{"compound": "wurtzite OZn", "space_group": "P63mc", "system": "Zn vacancy defect adjacent to a substitutional S impurity at the O site, Cs-symmetric defect, net charge 0", "method": "r2SCAN", "S-O bond distance at the defect site [Å]": 1.754, "net integrated spin magnetization [μ_B]": 0}